DFT-r2SCAN run on Ag2Cr2O7 (P-1) finished: electron effective mass m* = 4.50 m0
r2SCAN+rVV10 run on rhombohedral C₈H₂Mn₂O₆ (#148) finished: electron effective mass m* = 23.00 m0
r2SCAN+rVV10 run on tetragonal TaRb₂Br₅Cl (#107) finished: electron effective mass m* = 1.60 m0
r2SCAN+rVV10 run on tetragonal Rb₂SeI₂Br₄ (#87) finished: electron effective mass m* = 0.35 m0